Calculated properties

## orthorhombic SbNO [I2_12_12_1]
r²SCAN-L results
directionally averaged hole effective mass (harmonic mean): 2.819 m_e